Within the bands' velocities (r²SCAN, with PBEsol's spin-orbit correction), tetragonal Ta3W2Al (space group P4/mmm) (spin-orbit: if heavy) is found to have a ħω_p (r2SCAN, incl. any SOC correction) of 2.96 eV.
Within r²SCAN+rVV10, rhombohedral Y2S3 (space group R-3c) is found to have a shear modulus G of 28 GPa and an E of 75 GPa.
a (301)-oriented tetragonal Ca2BAsN4 surface (space group I-4) (another cut) was studied in r²SCAN (remark: may be polar), where its γ_surf equals 1.21 J m-2.
GaAl3Sb4 (space group P-43m) was studied in r²SCAN+rVV10, where its volume per atom equals 29.0 Å3/atom.
Within r²SCAN, triclinic Bi4Fe3CrO12 (space group P1) is found to have a net magnetization of 0.10 Bohr magnetons per atom.
trigonal Sr3Ca2YAlSn5O18 (space group P3) was studied in HSE, where its volume per atom equals 13.7 Å3/atom.
monoclinic Ga19P7Se13 (space group Cm) was studied in r²SCAN+rVV10, where its energy above the lowest-energy combination of other phases equals 29 meV atom⁻¹.
monoclinic Sr7Mn4O15 (space group P2_1/c) (temperature: 600) was studied in r²SCAN+U (remark: without scattering by spins), where its lattice thermal conductivity along the most conductive direction at 600 K (BTE, r2SCAN+U) equals 1.37 W m⁻¹ K⁻¹, its directionally averaged isotopically pure lattice thermal conductivity κ_lat at 600 K from the Boltzmann transport equation with r²SCAN+U equals 1.22 W m⁻¹ K⁻¹, its κph,a (600 K, r2SCAN+U BTE) equals 1.09 W m⁻¹ K⁻¹, its r2SCAN+U phonon thermal conductivity in the b direction at 600 K from the Boltzmann transport equation equals 1.21 W m⁻¹ K⁻¹ and its κph ∥ c (600 K, BTE, r2SCAN with Hubbard U) equals 1.36 W m⁻¹ K⁻¹.
Within r²SCAN, trigonal NaSrAu2Sb2 (space group P-3m1) is found to have a shear modulus G of 16 GPa and an E of 41 GPa.
a (041)-oriented orthorhombic CaPb5 surface (space group Cmmm) was studied in r²SCAN, where its vacuum work function equals 3.71 eV.
orthorhombic V3B4 (space group Immm) was studied in r²SCAN, where its minimum over directions of the r2SCAN phonon-limited resistivity ρ at 300 K equals 8.72 μΩ cm.
Within r²SCAN, for the best-conducting or the mean polarisation, tetragonal NaFeNb2O6 (space group P4_2/nmc) (wavelength: 633, thickness: 10) is found to have a lowest plasmon excitation energy (polarization-averaged or polarized along the best-conducting direction) of 1.59 eV.
Within r²SCAN, the (121) surface of TiTa2O4N2 (space group P-1) is found to have an E_vac − E_VBM of 6.72 eV.
Si3BC3P (space group R3m) was studied in HSE, where its HSE06 hole complexity factor equals 2.5, its minimum effective mass of holes over all directions at the HSE06 level equals 0.47 mₑ, its maximum effective mass of holes over all directions with the HSE06 hybrid functional equals 13.86 mₑ, its HSE06 minimum direct VB1–VB2 splitting near the VBM equals 0.03 eV, its assured Nv*K* for holes (HSE06) equals 2.5 and its assured hole density-of-states effective mass (HSE06) equals 1.29 mₑ.
cubic Ti3Al2O (space group P4_132) was studied in r²SCAN, where its mass density equals 4.35 g/cm^3, its energy above the lowest-energy combination of other phases equals -48 meV atom⁻¹, its cohesive energy equals 5.30 eV atom⁻¹ and its DOS(EF) equals 0.37 per eV per atom.
Within optB86b-vdW, orthorhombic Na4AuO (space group Cmcm) is found to have a mass density of 3.72 g/cm^3, an energy above the lowest-energy combination of other phases of 75 meV atom⁻¹ and a DOS(EF) of 0.21 per eV per atom.